[GFN1-xTB (tight binding)] InAl4P3As2 [I-4m2]: bulk modulus = 67 GPa
[AFQMC] S2SnZn [P3m1]: cohesive energy = 3.376 eV/atom
[rVV10] ottemannite ditin trisulfide, (001) biaxial strain, ε = -0.5%: energy relative to the unstrained cell = 0.236 meV/atom, mean in-plane stress, positive in tension = -0.312 GPa
[PBEsol+U] EuLiSF [P4/nmm]: theoretical band gap = 1.72 eV